[DFT (r2SCAN)] Au₂AgIn₂Sn in No. 115, -1.5% biaxial strain in the (001) plane (remark: doubtful): E_strained − E_unstrained = 1.132 meV atom⁻¹
[DFT (r2SCAN)] Mg₅ZnO₆ in No. 164, +2.25% biaxial strain in the (0001) plane: E_strained − E_unstrained = 11.05 meV atom⁻¹, mean biaxial stress (tension positive) = 8.450 GPa